DFT results

We ran r2SCAN on a TlTaS3(010) slab in Pnma (6.9 Å thick film) and found that its valence band maximum below the vacuum level is 6.27 eV.
We ran r2SCAN on a WAlN2(11-20) slab in P3m1 (4.5 Å thick film) and found that its near-Fermi-level density of states (DOS, window half-width ≈ 0.2 eV) is 0.225 states/eV per atom.
When In2PSb in R-3m is calculated with PBE, the near-Fermi-level density of states (DOS, window half-width ≈ 0.4 eV) is 0.444 states/eV per atom.
When the neutral Pd vacancy in L12 TiPd3 in Pm-3m (32 atoms/cell) is calculated with PBEsol, the near-Fermi-level density of states (DOS, window half-width ≈ 0.4 eV) is 0.402 states/eV per atom.
We ran PBE on Ta substituting for Pb in PbSi3C4 in P3m1 (1 in 4) and found that its substitution energy is -3.76 eV.
When the (11-20) surface of In2CO in R3m (9.2 Å film) is calculated with PBE, the ⟨dNN⟩ is 2.161 Å, the height difference between the highest and lowest nuclei in the film is 7.929 Å and the smallest interatomic separation is 2.097 Å.
We ran LDA on a Fe2CoCu(110) slab in Pmmm (8.3 Å thick film) and found that its magnetic moment is 1.70 μB/atom.
When a (110) film of IrCoAl2 (about 8 Å thick, with Pt for the outermost Al) is calculated with PBE, the E_vac − EF is 5.46 eV.
When Nb2Mo3 in I4/mmm is calculated with PBEsol, the volume per atom is 16.1 A^3/atom.
When SiSn in P63mc is calculated with PBE, the theoretical bandgap is 0.19 eV.
When P at the O position in BCT-ZnO (sublattice concentration 1/16) is calculated with PBEsol, the a-axis lattice constant is 5.562 Å, the c-axis lattice parameter is 3.294 Å, the ⟨dNN⟩ (dopant site, 4-fold coordination) is 2.251 Å and the ΔV/V (per-atom volumes) is 3.259 %.
We ran PBE on Al5NP4 in Imm2 and found that its E_form is -0.65 eV per atom.
We ran PBE+D3(BJ) on Sb substituting for Se (next to 1 Cd and 3 Zn) in CdZnSSe in P3m1 (1 in 8) (remark: doubtful: the moment doesn't fit the electron count, so bands are partly filled on this k-mesh) and found that its net spin magnetisation per cell is 0.556 μB and its largest atomic spin magnetic moment is 0.295 μB.
When tetragonal WO3 in P4/nmm is calculated with PBEsol, the Voigt–Reuss–Hill shear modulus is 101.5 GPa, the Hill-averaged Young's modulus is 257.8 GPa, the C11 is 350.2 GPa, the C12 is 207.4 GPa, the C13 is 94.23 GPa and the C33 is 253.3 GPa.
When Na2H8AsPO10 in Pm is calculated with PBEsol, the mean interatomic distance between arsenic and its 4 nearest neighbouring atoms is 1.717 Å and the mean interatomic distance between phosphorus and its 4 nearest neighbouring atoms is 1.556 Å.
When orthorhombic InVO4 is calculated with PBEsol, the E_form is -2.10 eV per atom.